reaction Rh(MeCp)(chd)* + O* → Rh(cyclo[CH2CHCHCHCHCH])(MeCp)* + OH* on Rh(100), chd: 1,3-cyclohexadiene by r2SCAN+rVV10//rev-vdW-DF2 (remark: this method puts whole depositions too far uphill; an adsorbed state has a lower form, perhaps behind a barrier; a bond is so stretched that an adsorbate may be little more than its pieces) -> reaction energy relative to isolated adsorbed species, without coadsorbate interactions -3.39 eV
vitreous Al<sub>3</sub>O<sub>3</sub>N, one Ne atom, site of lowest insertion energy in one supercell, nearest atom of the unperturbed glass 2.22 Å from its center, tightest contact Ne–O 2.39 Å by r2SCAN on r2SCAN+rVV10 geometries (remark: not checked against measurements; a learned potential made the glass) -> solution energy (relative to the free gas, negative if bound) 0.76 eV
Ni<sub>2</sub>Si (Pnma, orthorhombic), vacancy-mediated Zr diffusion, replacing nickel, paired with a nickel vacancy, b the shortest and c the longest axis by r²SCAN (remark: this method missed its lab check; an upper bound) -> activation energy of diffusion at a fixed vacancy concentration 1.38 eV
monoclinic ZrO<sub>2</sub>, Ga-Nb pair (GaZr–NbZr), charge -1, spin 1/2, about C1 symmetry, nucleus: Zr with 7 O at 2.06 to 2.27 Å, 3.43 Å from the atom with the most spin by DD-PBE0 on HSE06 geometries (remark: hardly checked against measurements for such a metal; the isotropic part lacks core polarization) -> anisotropic component (A∥ − A<sub>iso</sub>)/2 of the ⁹¹Zr hyperfine tensor 0.60 MHz